1. triclinic RuNiGeSi in P1, superlattice with 2/2 periodicity: DFT (PBE) atomic volume 13.1 Å³ per atom